Computed values

formula  symmetry  case  functional  surface energy [J/m²]
LiLu₂Pt  No. 225  (1 1 0) slab, t_film = 9.6 Å  PBEsol  1.2